{"formula": "Li2AgAuGa4O8", "sg": "P2/m, #10", "xc": "DFT-r2SCAN", "density [g/cm^3]": 7.26, "energy of cohesion [eV per atom]": 4.50}
{"formula": "Mn3N", "sg": "P4/nmm, #129", "xc": "DFT-r2SCAN", "density [g/cm^3]": 6.34, "E_hull (compound itself excluded from the hull) [meV atom⁻¹]": 14, "energy of cohesion [eV per atom]": 3.98, "density of states at the Fermi energy [per eV per atom]": 0.46}